Computed values

compound  theory  remark  thermochemical threshold at 0 K [eV]
gas-phase dissociative electron attachment e⁻ + Te(iPr)2 → Te(iPr)⁻ + iPr  B2GP-PLYP-D3(BJ)//ωB97X-D3(BJ)  not checked against measurements  0.33